Computed values

Calculations on Ba2SiSe2S2 [P21/m] with DFT-HSE06 yield a formation energy of -1.70 eV/atom.